First-principles data

With optPBE-vdW, we obtain for the ZrNb2WN4 (11-20) surface in P3m1 (7.4 Å thick film) a work function of 4.1 eV.

With TPSS, we obtain for Mo4Pd5Pt3 in C2 (remark: doubtful: it includes the strain energy of another functional's geometry) an energy of formation of -0.2 eV per atom.